Calculated properties

We ran DFT (r2SCAN) on ordered Ba<sub>3</sub>V<sub>2</sub>Se<sub>0.5</sub>S<sub>7.5</sub> [Cc] and found that its net magnetic moment is 0.00 μB per atom. When HfNb [Pm-3m] is calculated with DFT (r2SCAN), the net magnetic moment is 0.00 μB per atom.